Calculated properties

crystal	symmetry	method	result
CoP2O6 (cobalt metaphosphate)	C2/c, No. 15	hybrid DFT (HSE06)	computed least direct gap 4.93 eV
SrPtZn2	R3m	DFT (r2SCAN)	unscreened plasma energy of free electrons 5.32 eV; least unscreened plasma energy over polarisations 3.21 eV; lowest plasmon 10.68 eV; plasmonic quality −ε1/ε2 at 633 nm 1.2; sunlight absorbed by an opaque piece 34 %; daylight through a 10 nm film 48 %
YIrZn	Pnma, No. 62	DFT (r2SCAN)	electrons per atom (filled shells, Y 4d) 2.2; band centre from the Fermi level (filled shells, Y 4d) -2.79 eV; electrons per atom (filled shells, Ir 5d) 8.4; band centre from the Fermi level (filled shells, Ir 5d) -2.42 eV; electrons per atom (filled shells, Zn 3d) 9.9; band centre from the Fermi level (filled shells, Zn 3d) -7.27 eV
Y3BiTe	Pnma, No. 62	r2SCAN+rVV10	mean Bader basin volume (Y) 21.0 Å³; mean Bader basin volume (Bi) 43.0 Å³; mean Bader basin volume (Te) 42.0 Å³
ScV2O6	Cm, No. 8	r2SCAN+U	shear modulus 32.6 GPa; Young's modulus 79.4 GPa; Poisson ratio 0.22; density 3.35 g/cm³; hydrostatic bulk modulus 30.3 GPa; universal anisotropy index 5.2
RbUH2Br8	P-1	r2SCAN+rVV10 shifted to the HSE06 gap	onset of direct absorption at 1 per μm 3.32 eV; computed onset above band gap 0.51 eV; onset of direct absorption at 10 per μm 3.53 eV; direct absorption at 589 nm 0.00 per μm; efficiency of an ideal solar cell 0.5 μm thick by direct absorption 2.3 %
C16H12Ag2N8	P-1, No. 2	r2SCAN+rVV10 shifted to the HSE06 gap	refractive index at 589 nm (at 30° from c) 1.59; refractive index at 589 nm (at 58° from a) 1.95; refractive index at 589 nm (at 33° from b) 2.00
BaGeTeO6	P312, No. 149	DFT (r2SCAN)	mean electron effective mass 0.51 m_e
Ba9Ga4	I4/m, No. 87	DFT (r2SCAN)	site moments (Ga) 0.16 μB
Er6Ni2Ga	Immm, No. 71	DFT (r2SCAN)	electrons per atom (filled shells, Ga 4p) 2.6; band centre from the Fermi level (filled shells, Ga 4p) -1.89 eV
La2Pd4As3P	P-4m2	DFT (r2SCAN)	resistivity times mean free path along worst axis 50.8 ×10⁻¹⁶ Ω m²
Ca4ZnIn	C2/c, No. 15	DFT (r2SCAN)	colour CIELAB (L*) 86; colour CIELAB (a*) -1; colour CIELAB (b*) 10; colour CIELAB (C*) 11
Gd2MgCoO6	R-3	r2SCAN+U	mean spins with what they induce (Gd) 7 μB; mean spins with what they induce (Co) 1 μB
MnSc2ZrS6	R3, No. 146	DFT (r2SCAN)	electron density of states mass 3.3 m_e; effective density of conduction states at 300 K 1.5e+20 per cm³; distance to the next conduction band of its spin 0.04 eV; hole mass 3.1 m_e; hole density of states mass 4.3 m_e; effective density of valence states at 300 K 2.2e+20 per cm³
Na2Mn(CO3)2	R-3, No. 148	hybrid DFT (HSE06)	sizes of the largest moments within atomic spheres (Mn) 4.29 μB
C7H12Li2O11S	P-1	r2SCAN+rVV10	electrons per atom (filled shells, S 3p) 1.3; band centre from the valence band top (filled shells, S 3p) -7.49 eV
Sc4IrSb	P21/m, No. 11	DFT (r2SCAN)	states at the Fermi level per eV per atom of its element (Sc 3d) 0.90; states at the Fermi level per eV per atom of its element (Ir 5d) 0.26; states at the Fermi level per eV per atom of its element (Sb 5s) 0.020; states at the Fermi level per eV per atom of its element (Sb 5p) 0.10
SrHfN2	P4/nmm, No. 129	DFT (r2SCAN)	gap slope with pressure -9.3 meV/GPa; computed gap slope with log volume 1.12 eV; computed least direct gap slope with log volume 1.12 eV; hydrostatic bulk modulus 121 GPa
CuFe5(PO4)6	R3, No. 146	r2SCAN+U	effective density of valence states at 300 K 4e+20 per cm³; distance to the next valence band of its spin 0.01 eV; distance to the valence top of the other spin 0.02 eV
Cs2TlNbS4	C2/m	r2SCAN+rVV10	mean Bader charge (Cs) 0.83 e; mean Bader charge (Tl) 0.58 e; mean Bader charge (Nb) 1.91 e; mean Bader charge (S) -1.04 e
Ti2Mn2CoRhSi2	P-4m2, No. 115	DFT (r2SCAN)	shear modulus 143 GPa; Young's modulus 359 GPa; Poisson ratio 0.25; density 7.32 g/cm³; hydrostatic bulk modulus 239 GPa; universal anisotropy index 0.01
BaCu2Si2	I4/mmm, No. 139	DFT (r2SCAN)	reflectance (450 nm) 39 %; reflectance (550 nm) 39 %; reflectance (633 nm) 42 %; reflectance (650 nm) 42 %
CaBiGaO4	Cmcm, No. 63	DFT (r2SCAN)	gap slope with pressure -13.7 meV/GPa; computed gap slope with log volume 1.27 eV; computed least direct gap slope with log volume 1.21 eV; hydrostatic bulk modulus 92.4 GPa
NpTaO6	C2/m	DFT (r2SCAN)	field gradient Vzz (Np) 2.88 ×10²¹ V/m²; field gradient's asymmetry (Np) 0.21; field gradient Vzz (Ta) -0.94 ×10²¹ V/m²; field gradient's asymmetry (Ta) 0.17; quadrupole coupling size (Ta) 72.0 MHz; highest NQR line (Ta) 15.4 MHz
Mg3Ag4Al	I4/mmm, No. 139	DFT (r2SCAN)	colour CIELAB (L*) 86; colour CIELAB (a*) -4; colour CIELAB (b*) -8; colour CIELAB (C*) 9
MgAg4Sn	Cmmm, No. 65	DFT (r2SCAN)	mean Bader basin volume (Mg) 6.3 Å³; mean Bader basin volume (Ag) 20.1 Å³; mean Bader basin volume (Sn) 24.8 Å³
TaVPd4	C2/m, No. 12	DFT (r2SCAN)	field gradient Vzz (Ta) 9.14 ×10²¹ V/m²; field gradient's asymmetry (Ta) 0.57; quadrupole coupling size (Ta) 701 MHz; highest NQR line (Ta) 145 MHz; field gradient Vzz (V) 2.30 ×10²¹ V/m²; field gradient's asymmetry (V) 0.35
Y3Pd12Sn	P4/mmm, No. 123	DFT (r2SCAN)	permittivity at 633 nm (ε1) 6.5; permittivity at 633 nm (ε2) 20
Ce2Co3Si5	Ibam, No. 72	DFT (r2SCAN)	elastic constant (C44) 109 GPa; elastic constant (C55) 99.3 GPa; elastic constant (C66) 117 GPa
CsRb2Br3	P-3m1	r2SCAN+rVV10	electron mass (in the ab plane) 0.38 m_e; electron mass (along c) 0.39 m_e
CaAl6	P4/nbm	DFT (r2SCAN)	absorption of a small sphere in water (400 to 700 nm) 7.2 μm²/μm³; absorption of a small sphere in water (700 to 1350 nm) 3.2 μm²/μm³
V3Mn4Co	P4/mmm, No. 123	DFT (r2SCAN)	electrons per atom (filled shells, V 3d) 3.9; band centre from the Fermi level (filled shells, V 3d) -1.94 eV; electrons per atom (filled shells, Mn 3d) 5.8; band centre from the Fermi level (filled shells, Mn 3d) -2.27 eV; electrons per atom (filled shells, Co 3d) 7.8; band centre from the Fermi level (filled shells, Co 3d) -1.89 eV